Simulation summary

triclinic Zn5CdS2Se4 (P1, #1)
functional: r2SCAN
cell parameter a: 3.993 angstrom
b: 6.927 angstrom
lattice constant c: 10.57 angstrom